{"formula": "La4NiIr2", "sg": "C2/m", "xc": "r2SCAN", "400–700 nm absorption cross section per volume of a sphere in water in the small-particle limit [μm²/μm³]": 16, "700–1350 nm absorption cross section per volume of a sphere in water in the small-particle limit [μm²/μm³]": 6.5}
{"formula": "Y2Cu4P5", "sg": "I4/mmm", "xc": "r2SCAN", "400–700 nm absorption cross section per volume of a sphere in water in the small-particle limit [μm²/μm³]": 20, "700–1350 nm absorption cross section per volume of a sphere in water in the small-particle limit [μm²/μm³]": 6.8}
{"formula": "Sc₄Mg₅Pd₂ intermetallic", "sg": "P2/m", "xc": "r2SCAN", "400–700 nm absorption cross section per volume of a sphere in water in the small-particle limit [μm²/μm³]": 26, "700–1350 nm absorption cross section per volume of a sphere in water in the small-particle limit [μm²/μm³]": 5.7}
{"formula": "Ba₂Au₃Ga₄Ge (barium gold gallium germanide)", "sg": "P4̄m2", "xc": "r2SCAN", "400–700 nm absorption cross section per volume of a sphere in water in the small-particle limit [μm²/μm³]": 19, "700–1350 nm absorption cross section per volume of a sphere in water in the small-particle limit [μm²/μm³]": 4.8}
{"formula": "YSc₄Al₅ intermetallic", "sg": "P4/mmm", "xc": "r2SCAN", "400–700 nm absorption cross section per volume of a sphere in water in the small-particle limit [μm²/μm³]": 14, "700–1350 nm absorption cross section per volume of a sphere in water in the small-particle limit [μm²/μm³]": 3.1}
{"formula": "LaNiRhGaAs", "sg": "P4/nmm", "xc": "r2SCAN", "400–700 nm absorption cross section per volume of a sphere in water in the small-particle limit [μm²/μm³]": 21, "700–1350 nm absorption cross section per volume of a sphere in water in the small-particle limit [μm²/μm³]": 7.1}
{"formula": "BaInSn₆ intermetallic", "sg": "Amm2", "xc": "r2SCAN", "400–700 nm absorption cross section per volume of a sphere in water in the small-particle limit [μm²/μm³]": 12, "700–1350 nm absorption cross section per volume of a sphere in water in the small-particle limit [μm²/μm³]": 2.8}
{"formula": "ZrIrSi (zirconium iridium silicide)", "sg": "Pnma", "xc": "r2SCAN", "400–700 nm absorption cross section per volume of a sphere in water in the small-particle limit [μm²/μm³]": 11, "700–1350 nm absorption cross section per volume of a sphere in water in the small-particle limit [μm²/μm³]": 3.5}
{"formula": "SrAs₂P", "sg": "C2/m", "xc": "r2SCAN", "400–700 nm absorption cross section per volume of a sphere in water in the small-particle limit [μm²/μm³]": 6.6, "700–1350 nm absorption cross section per volume of a sphere in water in the small-particle limit [μm²/μm³]": 1.6}
{"formula": "Cs₂Zn₃GeAs₄", "sg": "C222", "xc": "r²SCAN+rVV10", "400–700 nm absorption cross section per volume of a sphere in water in the small-particle limit [μm²/μm³]": 3.9, "700–1350 nm absorption cross section per volume of a sphere in water in the small-particle limit [μm²/μm³]": 0.89}
{"formula": "NiCu2Zn5", "sg": "I4/mmm", "xc": "r2SCAN", "400–700 nm absorption cross section per volume of a sphere in water in the small-particle limit [μm²/μm³]": 17, "700–1350 nm absorption cross section per volume of a sphere in water in the small-particle limit [μm²/μm³]": 3.6}
{"formula": "Sc2NiAs2", "sg": "P63/mmc", "xc": "r2SCAN", "400–700 nm absorption cross section per volume of a sphere in water in the small-particle limit [μm²/μm³]": 14, "700–1350 nm absorption cross section per volume of a sphere in water in the small-particle limit [μm²/μm³]": 5.6}
{"formula": "Ti₄Al₂ON", "sg": "P3̄m1", "xc": "r2SCAN", "400–700 nm absorption cross section per volume of a sphere in water in the small-particle limit [μm²/μm³]": 15, "700–1350 nm absorption cross section per volume of a sphere in water in the small-particle limit [μm²/μm³]": 4.9}
{"formula": "Ca2Cu", "sg": "C2/m", "xc": "r2SCAN", "400–700 nm absorption cross section per volume of a sphere in water in the small-particle limit [μm²/μm³]": 55, "700–1350 nm absorption cross section per volume of a sphere in water in the small-particle limit [μm²/μm³]": 4.7}
{"formula": "Ca3YAl8", "sg": "R3m", "xc": "r2SCAN", "400–700 nm absorption cross section per volume of a sphere in water in the small-particle limit [μm²/μm³]": 15, "700–1350 nm absorption cross section per volume of a sphere in water in the small-particle limit [μm²/μm³]": 6.2}
{"formula": "WMnCo₂ intermetallic", "sg": "P4/mmm", "xc": "r2SCAN", "400–700 nm absorption cross section per volume of a sphere in water in the small-particle limit [μm²/μm³]": 8.2, "700–1350 nm absorption cross section per volume of a sphere in water in the small-particle limit [μm²/μm³]": 4.7}
{"formula": "V2Pt", "sg": "Fmmm", "xc": "r2SCAN", "400–700 nm absorption cross section per volume of a sphere in water in the small-particle limit [μm²/μm³]": 8.5, "700–1350 nm absorption cross section per volume of a sphere in water in the small-particle limit [μm²/μm³]": 3.6}
{"formula": "Ta4VRu5", "sg": "P4/mmm", "xc": "r2SCAN", "400–700 nm absorption cross section per volume of a sphere in water in the small-particle limit [μm²/μm³]": 8.0, "700–1350 nm absorption cross section per volume of a sphere in water in the small-particle limit [μm²/μm³]": 5.2}
{"formula": "BaMg2Sn4", "sg": "Immm", "xc": "r2SCAN", "400–700 nm absorption cross section per volume of a sphere in water in the small-particle limit [μm²/μm³]": 10, "700–1350 nm absorption cross section per volume of a sphere in water in the small-particle limit [μm²/μm³]": 5.9}
{"formula": "Yb2FeS4", "sg": "Fd-3m", "xc": "r2SCAN", "400–700 nm absorption cross section per volume of a sphere in water in the small-particle limit [μm²/μm³]": 9.1, "700–1350 nm absorption cross section per volume of a sphere in water in the small-particle limit [μm²/μm³]": 4.9}
{"formula": "MgNi₂Ge (magnesium nickel germanide)", "sg": "P6₃/mmc", "xc": "r2SCAN", "400–700 nm absorption cross section per volume of a sphere in water in the small-particle limit [μm²/μm³]": 23, "700–1350 nm absorption cross section per volume of a sphere in water in the small-particle limit [μm²/μm³]": 7.2}
{"formula": "Ta5Ge3", "sg": "I4/mcm", "xc": "r2SCAN", "400–700 nm absorption cross section per volume of a sphere in water in the small-particle limit [μm²/μm³]": 11, "700–1350 nm absorption cross section per volume of a sphere in water in the small-particle limit [μm²/μm³]": 4.5}
{"formula": "La₈RhIr₃Au₃ intermetallic", "sg": "R3̄m", "xc": "r2SCAN", "400–700 nm absorption cross section per volume of a sphere in water in the small-particle limit [μm²/μm³]": 18, "700–1350 nm absorption cross section per volume of a sphere in water in the small-particle limit [μm²/μm³]": 6.0}
{"formula": "Sc₂MnGeC", "sg": "P4/mmm", "xc": "r2SCAN", "400–700 nm absorption cross section per volume of a sphere in water in the small-particle limit [μm²/μm³]": 14, "700–1350 nm absorption cross section per volume of a sphere in water in the small-particle limit [μm²/μm³]": 5.7}
{"formula": "Ca₂MgZn₄Si₃ (calcium magnesium zinc silicide)", "sg": "P4̄m2", "xc": "r2SCAN", "400–700 nm absorption cross section per volume of a sphere in water in the small-particle limit [μm²/μm³]": 9.7, "700–1350 nm absorption cross section per volume of a sphere in water in the small-particle limit [μm²/μm³]": 6.3}
{"formula": "LaZrPt intermetallic", "sg": "P4/nmm", "xc": "r2SCAN", "400–700 nm absorption cross section per volume of a sphere in water in the small-particle limit [μm²/μm³]": 18, "700–1350 nm absorption cross section per volume of a sphere in water in the small-particle limit [μm²/μm³]": 5.7}
{"formula": "MgZn2-type CaCd₂", "xc": "r2SCAN", "400–700 nm absorption cross section per volume of a sphere in water in the small-particle limit [μm²/μm³]": 29, "700–1350 nm absorption cross section per volume of a sphere in water in the small-particle limit [μm²/μm³]": 3.7}
{"formula": "Mg₄Au₃Ga intermetallic", "sg": "P4/mmm", "xc": "r2SCAN", "400–700 nm absorption cross section per volume of a sphere in water in the small-particle limit [μm²/μm³]": 9.1, "700–1350 nm absorption cross section per volume of a sphere in water in the small-particle limit [μm²/μm³]": 1.4}
{"formula": "K₃Cu₂Br₇ (potassium copper bromide)", "sg": "I4/mmm", "xc": "r²SCAN+U+rVV10", "400–700 nm absorption cross section per volume of a sphere in water in the small-particle limit [μm²/μm³]": 9.1, "700–1350 nm absorption cross section per volume of a sphere in water in the small-particle limit [μm²/μm³]": 30}
{"formula": "TaCo₄Ir intermetallic", "sg": "F4̄3m", "xc": "r2SCAN", "400–700 nm absorption cross section per volume of a sphere in water in the small-particle limit [μm²/μm³]": 11, "700–1350 nm absorption cross section per volume of a sphere in water in the small-particle limit [μm²/μm³]": 4.0}
{"formula": "SrGa₂As₂ (strontium gallium arsenide)", "sg": "R3̄m", "xc": "r²SCAN+rVV10", "400–700 nm absorption cross section per volume of a sphere in water in the small-particle limit [μm²/μm³]": 4.9, "700–1350 nm absorption cross section per volume of a sphere in water in the small-particle limit [μm²/μm³]": 0.78}
{"formula": "RhSb₂O₆", "sg": "P4₂/mnm", "xc": "r2SCAN", "400–700 nm absorption cross section per volume of a sphere in water in the small-particle limit [μm²/μm³]": 15, "700–1350 nm absorption cross section per volume of a sphere in water in the small-particle limit [μm²/μm³]": 18}